DFT results

Compound & Symmetry & Functional & Density of electronic states g(E) within roughly 0.4 eV on either side of the Fermi level [states/eV per atom] & DOS spin polarization near E$_F$ [%] & Highest spin moment of any atom [μB] \\
\hline
YCoSi & No. 129 & r2SCAN+rVV10 & 0.608 & 7.82 & 0.122 \\